HSE06 run on monoclinic W₅Ta₄ in C2/m, no. 12 finished: volume = 16.7 Å³ per atom